1. Ag₁₂In₃Bi (space group Im-3m, cubic), ε_[001] = -3.6%, uniaxial: r²SCAN volumetric mass density 10.13 g cm⁻³, mean nearest-neighbour distance 2.921 Å, shortest bond length from In to its first coordination sphere 2.907 Å, longest In bond length in the first coordination shell 3.048 Å, average lateral strain 1.875 %
2. Co₃Cu₃Sn₂ (space group Pmmm, orthorhombic): GGA-PBEsol volumetric mass density 9.761 g cm⁻³, mean nearest-neighbour distance 2.607 Å, lattice parameter a 3.763 Å, unit cell dimension b 3.779 Å, unit-cell edge length c 7.235 Å, Co-site bond length averaged over the 12 nearest neighbours 2.629 Å
3. Ni4AgAl3 (space group P4/mmm): r²SCAN volumetric mass density 7.179 g cm⁻³, mean nearest-neighbour distance 2.484 Å, lattice parameter a 3.956 Å, unit-cell edge length c 6.261 Å, Ag-site bond length averaged over the 12 nearest neighbours 2.670 Å
4. Mg₄In₃Sn (space group P4/mmm, tetragonal): r²SCAN volumetric mass density 5.106 g cm⁻³, mean nearest-neighbour distance 3.148 Å, lattice parameter a 3.246 Å, unit-cell edge length c 17.30 Å, Sn-site bond length averaged over the 12 nearest neighbours 3.194 Å
5. ordered Mo₀.₁₂₅W₀.₈₇₅ (space group P4/mmm, tetragonal): r²SCAN volumetric mass density 18.01 g cm⁻³, mean nearest-neighbour distance 2.745 Å, lattice parameter a 4.485 Å, unit-cell edge length c 6.341 Å, Mo-site bond length averaged over the 8 nearest neighbours 2.745 Å
6. CrFe4Rh (space group F-43m), +2.25% biaxial strain in the (001) plane: GGA-PBEsol (remark: doubtful) volumetric mass density 8.859 g cm⁻³, mean nearest-neighbour distance 2.428 Å, shortest bond length from Cr to its first coordination sphere 2.670 Å, longest Cr bond length in the first coordination shell 2.846 Å, strain perpendicular to the (001) plane -1.641 %
7. CaSnCd2O4 (space group Aem2): GGA-PBEsol volumetric mass density 6.630 g cm⁻³, mean nearest-neighbour distance 2.214 Å, lattice parameter a 9.304 Å, unit cell dimension b 7.072 Å, unit-cell edge length c 6.816 Å
8. ordered Hf₀.₂Ti₀.₈W (space group P4/mmm, tetragonal): r²SCAN volumetric mass density 13.08 g cm⁻³, mean nearest-neighbour distance 2.751 Å, lattice parameter a 3.219 Å, unit-cell edge length c 15.80 Å, Hf-site bond length averaged over the 8 nearest neighbours 2.890 Å
9. ErCoAlGa (space group Cmc21): GGA-PBEsol volumetric mass density 8.068 g cm⁻³, mean nearest-neighbour distance 2.516 Å, lattice parameter a 3.964 Å, unit cell dimension b 9.573 Å, unit-cell edge length c 7.005 Å, Er-site bond length averaged over the 13 nearest neighbours 3.034 Å
10. In₃Al₂N₂As₃ (space group Imm2, orthorhombic): r²SCAN volumetric mass density 5.335 g cm⁻³, mean nearest-neighbour distance 2.321 Å, lattice parameter a 3.847 Å, unit cell dimension b 3.947 Å, unit-cell edge length c 26.70 Å, N-site bond length averaged over the 4 nearest neighbours 2.193 Å
11. K₂HgTiSe₄ (space group I-42m, tetragonal): HSE06 volumetric mass density 4.752 g cm⁻³, mean nearest-neighbour distance 2.671 Å, lattice parameter a 8.233 Å, unit-cell edge length c 6.625 Å, Ti-site bond length averaged over the 4 nearest neighbours 2.409 Å
12. MoIr3Mn2 (space group C2/m): GGA-PBEsol (remark: not the ground state) volumetric mass density 16.24 g cm⁻³, mean nearest-neighbour distance 2.612 Å, lattice parameter a 8.741 Å, unit cell dimension b 2.662 Å, unit-cell edge length c 7.581 Å, β (conventional cell) 114.9 degrees
13. Ta₆FeSb₂ (space group P-62m, hexagonal): r²SCAN volumetric mass density 14.27 g cm⁻³, mean nearest-neighbour distance 2.681 Å, lattice parameter a 7.340 Å, unit-cell edge length c 3.453 Å, avg. 1NN shell distance (Ta site) 2.980 Å
14. Nb2Ru3IrCo2 (space group Pmm2): r²SCAN volumetric mass density 12.09 g cm⁻³, mean nearest-neighbour distance 2.637 Å, lattice parameter a 3.798 Å, unit cell dimension b 3.841 Å, unit-cell edge length c 7.522 Å, Nb-site bond length averaged over the 12 nearest neighbours 2.687 Å
15. BeCdSi₂As₄ (space group I-4, tetragonal): GGA-PBEsol volumetric mass density 4.671 g cm⁻³, mean nearest-neighbour distance 2.345 Å, lattice parameter a 5.575 Å, unit-cell edge length c 10.92 Å, Be-site bond length averaged over the 4 nearest neighbours 2.288 Å
16. NbRh₂ (space group P6₃/mmc, hexagonal): r²SCAN volumetric mass density 10.70 g cm⁻³, mean nearest-neighbour distance 2.627 Å, lattice parameter a 5.095 Å, unit-cell edge length c 8.250 Å, Rh-site bond length averaged over the 6 nearest neighbours 2.549 Å